Task: estimate the r²SCAN+rVV10 result for C10H8I2N2O2Pb [C2/c].
Answer: N-site Vzz 4.38 ×10²¹ V/m², electric field gradient asymmetry η at the nitrogen nucleus 0.38, size of the N NMR quadrupolar coupling CQ 2.16 MHz, highest-frequency N NQR line 1.83 MHz, Pb-site Vzz 13.8 ×10²¹ V/m² and electric field gradient asymmetry η at the lead nucleus 0.15

Task: estimate the r2SCAN result for CrNiB3 [Cmcm].
Answer: Cr-site Vzz 1.68 ×10²¹ V/m², electric field gradient asymmetry η at the chromium nucleus 0.77, size of the Cr NMR quadrupolar coupling CQ 6.08 MHz, highest-frequency Cr NQR line 3.33 MHz, Ni-site Vzz 3.48 ×10²¹ V/m² and electric field gradient asymmetry η at the nickel nucleus 0.51